RPBE on r2SCAN geometries run on ZrB2 (space group P6/mmm), dissolved Bi, rich limits set by the pure elements or spontaneous vacancies, ignoring other compounds (remark: the same calculation in r2SCAN missed its lab check; may not be converged with the cell's size; this route is in doubt) finished: equilibrium activation energy of diffusion by Zr vacancies, from its most stable site (Zr-rich) = 9.77 eV, equilibrium activation energy of diffusion by Zr vacancies, from its most stable site (B-rich) = 6.78 eV
PBEsol on r2SCAN geometries run on zirconium carbide (ZrC) (space group Fm-3m), solute Pt atoms, rich limits from the elemental reference phases or the onset of spontaneous vacancy formation, neglecting secondary compound phases (remark: the same calculation in r2SCAN missed its lab check; this route is in doubt) finished: equilibrium activation energy of diffusion by Zr vacancies, from its most stable site (Zr-rich) = 12.09 eV, equilibrium activation energy of diffusion by Zr vacancies, from its most stable site (C-rich) = 9.52 eV
r²SCAN run on zirconium nitride (ZrN) (space group Fm-3m), solute Sb atoms, rich limits from the elemental reference phases or the onset of spontaneous vacancy formation, neglecting secondary compound phases (remark: this method missed its lab check) finished: equilibrium activation energy of diffusion by Zr vacancies, from its most stable site (Zr-rich) = 6.53 eV, equilibrium activation energy of diffusion by N vacancies, from its most stable site (Zr-rich) = 2.91 eV, equilibrium activation energy of diffusion by Zr vacancies, from its most stable site (N-rich) = 3.43 eV, equilibrium activation energy of diffusion by N vacancies, from its most stable site (N-rich) = 8.68 eV